First-principles data

We ran r2SCAN+rVV10 on the reaction GeH4(g) → GeH3* + H* (dissociative adsorption; GeH3 goes to the Ge rest atom and H to the Ge adatom) at an adatom and the nearest rest atom (bare Ge and bare Ge) on clean Ge(111)-2×2 adatom surface (A = 1.66 nm² per surface cell) and found that its Ge-Ge distance at the transition state (a bond that the reaction forms) is 2.81 Å, its H-Ge distance at the transition state (a bond that the reaction forms) is 1.89 Å, its Ge-H distance at the transition state (a bond that the reaction breaks) is 1.81 Å and its lower bound on the transition state's imaginary frequency is 333 cm-1.

When the reaction GeH4(g) → GeH3* + H* (dissociative adsorption) at the two atoms of one dimer (bare Ge and bare Ge) on clean Si(001)-2×1, with its top two layers of Ge (2.36 nm² cell) is calculated with r2SCAN+rVV10, the Ge-Ge distance at the transition state (a bond that the reaction forms) is 2.86 Å, the H-Ge distance at the transition state (a bond that the reaction forms) is 1.66 Å, the Ge-H distance at the transition state (a bond that the reaction breaks) is 1.88 Å and the lower bound on the transition state's imaginary frequency is 333 cm-1.